Computed values

With r²SCAN, we obtain for a La2PdAl6(10-10) slab (P-3m1, no. 164) (21.0 Å thick) an average DOS within approximately ±0.2 eV of the Fermi level of 0.546 states/eV per atom.